First-principles data

## the reaction SiBrI3* → SiI3* + Br* on Si-terminated ZrSi2(021) (axes c < a < b)
r2SCAN+rVV10//rev-vdW-DF2 results
remark: not checked against measurements; an adsorbed state has a lower form, perhaps behind a barrier
reaction energy (each species adsorbed separately): -2.01 eV

## regular Si-Si bond with added OH near the interface of nitrided SiO2 on Si(001), 1.2 Å into the Si from interface 1
HSE06 results
remark: one site in one model; its rebonding leaves an atom further out short of a bond; the defect moves or rebonds away from this site
net spin moment (charge state 0): 1 μB
largest Hirshfeld spin of one atom, on Si (charge state 0): 0.51 μB

## gas-phase ligand exchange MoO₂F₂ + CH₃CH(CH₃)OH → MoO₂(CH₃CH(CH₃)O)F + HF
ωB97M-V//ωB97X-D3(BJ) results
remark: this method missed its lab check on transition metals' reaction enthalpies
reaction enthalpy at 298 K: -0.9 kJ/mol
Gibbs energy of reaction at 100 °C and 1 bar: 10.7 kJ/mol
Gibbs energy of reaction at 200 °C and 1 bar: 14.5 kJ/mol
Gibbs energy of reaction at 300 °C and 1 bar: 18.2 kJ/mol
Gibbs energy of reaction at 400 °C and 1 bar: 22.0 kJ/mol

## indium gallium zinc oxide (InGaZnO₄) (space group P2/m), complex formed by N replacing O and N replacing O (N_O–N_O), Ga and Zn ordered in rows, charge -1, spin 1/2, on the O site with 2 Ga and 2 Zn at a mean 2.03 Å and the O site with 2 Ga and 2 Zn at a mean 2.03 Å, about C1 symmetry, nucleus: Ga with 2 N at 1.87 to 1.94 Å and 2 O at 1.90 to 1.98 Å, 1.94 Å from the atom with the most spin
PBEsol on HSE06 geometries results
remark: the isotropic part lacks core polarization
isotropic ⁶⁹Ga hyperfine coupling a: -95.1 MHz
axial ⁶⁹Ga hyperfine coupling b (A∥ = a + 2b): -0.75 MHz

## La atom dissolved interstitially in amorphous ZrSiO₄, charge +3, mean over cells
DD-PBE0 on r2SCAN geometries results
remark: not checked against measurements; a learned potential made the glass
barrier to migrate 10 Å from its lowest site: 3.23 eV

## monoclinic hafnium(IV) oxide, complex formed by Y replacing Hf and Y replacing Hf (Y_Hf–Y_Hf), charge -1, spin 1/2, about C1 symmetry, nucleus: Y with 7 O at 2.17 to 2.34 Å, part of the defect, 2.33 Å from the atom with the most spin
r2SCAN on HSE06 geometries results
remark: a lower, rearranged state exists
net spin on the atom (in its Voronoi cell): -0.006 electrons

## monoclinic ZrO2(010) between TiN(001) electrodes, Ti atom (bonded to 4 N at 2.04 to 2.14 Å and 1 O at 2.23 Å; 3.3 Å from the defect's centre; in the electrode's outer plane) at Al on N's site (2.4 Å into the monoclinic ZrO2(010) from the electrode's outer plane) in a stack
r2SCAN ΔSCF results
remark: atoms' shifts narrowly missed their lab check; one small model of the interface; the stack has a lower, rebuilt form; includes a wider rearrangement of the stack; atoms move off their sites; the stack's own moments are left out
core-level Ti 2p binding-energy shift (relative to the same atom without the defect): -0.38 eV

## Cu substituting for Sc at the coincidence interface of Al3Sc(111) with Ru(0001), one solute atom per 0.87 nm², matched at 3:13 surface cells, rotated by 16.1°, Ru strained by 2.7% and 2.7%
r2SCAN results
remark: not checked against measurements; an idealized interface, with no sites tried inside the Ru; the conductor would break within itself first
free-surface segregation energy from a substitutional site in bulk Al3Sc (negative if bound) (solute on the Ru fracture surface): 0.42 eV

## In-Ga-O in the amorphous phase (In:Ga at. ratio 1:5), Ga atom (bonded to 4 O; 3.69 Å from the defect) at an O vacancy (charge 0; the missing O was bonded to 3 Ga; nearest metals Ga at 1.4 Å, Ga at 1.7 Å, Ga at 2.8 Å, Ga at 3.1 Å and Ga at 3.3 Å)
r2SCAN results
remark: such values missed their lab check; a learned potential made the glass; includes a lasting rearrangement of the glass
quadrupole coupling C_Q of ⁷¹Ga: 13.7 MHz
field-gradient asymmetry η: 0.50

## diamond cubic Si (space group Fd-3m), Au on Si's site next to Ga on Si's site, charge -1, spin 1/2, about Cs symmetry, nucleus: Si with 3 Si at 2.32 to 2.37 Å and 1 Au at 2.39 Å, with the most spin, mean of 2 alike
DD-PBE0 on HSE06 geometries results
remark: the isotropic part lacks core polarization
isotropic ²⁹Si hyperfine coupling a: -90.8 MHz
axial ²⁹Si hyperfine coupling b (A∥ = a + 2b): -20.8 MHz

## W-substituted Σ5 (210)[001] STGB (Ni site) of CsCl-type NiAl, 5.45 solute atoms per nm²
r2SCAN results
remark: the solute changed the boundary's structure
shortest W-Al distance: 2.63 Å
shortest W-Ni distance: 2.67 Å
shortest W-W distance: 2.86 Å
expansion normal to the boundary, relative to the clean one: 0.17 Å

## InGaAs2, recoiling Ga atom, CuAu-ordered zinc blende structure, bonded to 4 As, 144-atom cell at 0 K, kicked along [0.32 -1 -0.62], 23° from pointing at a bonded neighbour, on a line that passes 1.0 Å from the As atom 2.3 Å ahead, one trajectory after a recoil of 24.8 eV
HSE06 on r2SCAN geometries results
remark: not checked against measurements
energy stored in the relaxed damage: 5.92 eV

## zinc blende AlN with Ga on 4.17% of the cation sites and Gd on 4.17% of the cation sites, stress-free, one quasi-random Al44Ga2Gd2N48 cell
r2SCAN results
remark: the same calculation in HSE06 missed its lab check; 4f levels left out
calculated band gap (counting any defect levels): 3.66 eV

## Si₃Ge:As (P-4m2, [As] = 3.8×10²⁰ cm⁻³, 1.04% of Si sites), ordered alloy, periodic array of neutral dopants, site beside 2 Si and 2 Ge, at the undoped r2SCAN lattice, site symmetry mm2, no spin-orbit coupling
LAK on r2SCAN geometries results
remark: not checked against measurements; another form is close in energy, and other methods may prefer it
energy of the conduction valley at 0.33 of the way from Γ to Z relative to the band edge (undoped host): 0.156 eV
change on doping in the energy of the conduction valley at 0.33 of the way from Γ to Z relative to the band edge: -0.011 eV

## β-Ga2O3 (space group C2/m), Tc on Ga's site, charge +3, spin 1/2, on the Ga site with 4 O at a mean 1.84 Å, about Cs symmetry, nucleus: Ga with 4 O at 1.81 to 1.97 Å, 3.16 Å from the atom with the most spin, mean of 2 alike
HSE06 results
remark: the isotropic part lacks core polarization
isotropic ⁶⁹Ga hyperfine coupling a: 29.9 MHz
axial ⁶⁹Ga hyperfine coupling b (A∥ = a + 2b): 4.20 MHz

## O interstitial near the SiO₂/Si₃N₄ interface, 0.5 Å into the amorphous SiO2 from interface 2, bonded to 2 Si at charge +2, bonded to 2 Si at charge -2
HSE06 results
remark: one site in one model; this method missed its lab check
isotropic N-14 hyperfine coupling of the atom with the most spin (charge state +1): 21.2 MHz

## the gas-phase protolysis Al(C2H5)2Cl + HCl → Al(C2H5)Cl2 + C2H6
transition-state theory with Eckart tunneling on ωB97M-V//ωB97X-D3(BJ) results
remark: this method missed its lab check on rates
log10 of the rate constant in cm³ molecule⁻¹ s⁻¹ (100 °C, high-pressure limit): -14.1
log10 of the rate constant in cm³ molecule⁻¹ s⁻¹ (200 °C, high-pressure limit): -13.9
log10 of the rate constant in cm³ molecule⁻¹ s⁻¹ (300 °C, high-pressure limit): -13.7
log10 of the rate constant in cm³ molecule⁻¹ s⁻¹ (400 °C, high-pressure limit): -13.6

## surface step SiH₄* + F* → SiH₃* + HF* on the Si-terminated (111) surface of C54 TiSi₂ with 15.4 pre-adsorbed F per nm², 1.36 nm² cell
RPBE//rev-vdW-DF2 results
remark: the surface itself rearranges; the layer rearranges into a lower form than its reference; the layer has a lower arrangement that the search missed; may include a further rebuilding of the surface; the products may have a lower form, or attract; a lower path may have been missed
reverse activation barrier from the separately adsorbed products: 0.02 eV

## bare Cu(111), surface Cu atom (bonded to 9 Cu, and to Ru of the adsorbate; level with the adsorbate-free surface's top heavy atom) beside intact adsorbed RuCpEt(CO)2, coverage 1.14 per nm²
r2SCAN ΔSCF on r2SCAN+rVV10 geometries results
remark: its lab check passed, but had no case like this
core-level Cu 2p3/2 binding energy (from the Fermi level, calibrated to one measured line): 932.65 eV
core-level Cu 2p3/2 binding-energy shift (relative to the substrate's own line): -0.15 eV
initial-state part of the Cu 2p3/2 shift (relative to the substrate's own line): -0.30 eV
final-state (screening) part of the Cu 2p3/2 shift (relative to the substrate's own line): 0.15 eV

## cubic gallium monophosphide, Ti interstitial defect (Tiᵢ), in the lowest form on its migration path
PBEsol results
remark: not checked against measurements
relaxation volume (charge +1, Fermi level at the valence band top): 10.5 Å³
relaxation volume (charge +1, Fermi level at the conduction band bottom): 7.1 Å³

## wurtzite aluminium nitride (space group P6₃mc), Ta interstitial defect (Taᵢ), in the growth that favours it most, with chemical potentials relative to the elements of -0.18 eV for Ta
r2SCAN with HSE06 band edges results
remark: a lower state may be missing; not checked against measurements
formation energy with Fermi level at valence band top (charge -2): 23.04 eV
formation energy with Fermi level at valence band top (charge -3): 29.21 eV

## zinc-blende GaSb (space group F-43m), Er on Ga's site, neutral, Er relaxed off the site, like an interstitial beside a vacancy, 1e20 defects/cm³
PBEsol (partly with r2SCAN force constants) + T-matrix and Boltzmann transport results
remark: the same calculation in r2SCAN missed its lab check; from a small supercell, whose images affect the defect strongly; the host's gap nearly or wholly closes in this functional
lattice thermal conductivity at 300 K (free paths limited by boundaries to 20 nm): 2.40 W/(m K)
lattice thermal conductivity at 300 K (free paths limited by boundaries to 100 nm): 3.70 W/(m K)
lattice thermal conductivity at 300 K (free paths limited by boundaries to 1000 nm): 5.78 W/(m K)

## rock salt AlN with Sr on 8.33% of the cation sites and Hf on 8.33% of the cation sites, stress-free, one quasi-random Al40Sr4Hf4N48 cell
r2SCAN+rVV10 results
remark: this method missed its lab check
energy relative to the wurtzite phase: 380.2 meV per formula unit

## polar orthorhombic (Pca21) Hf0.5Zr0.5O2 with Si on 6.25% of the cation sites and uncompensated vacancies on 1.56% of the O sites, stress-free, one quasi-random Hf15Zr15Si2O63 cell, uniform polarization reversal with oxygen crossing the cation planes, through Pbcm
LDA results
remark: the same calculation in r2SCAN+rVV10 missed its lab check; real films switch at far lower fields
intrinsic coercive field from the path's steepest slope (forward): 21.8 MV/cm
intrinsic coercive field from the path's steepest slope (backward): 16.1 MV/cm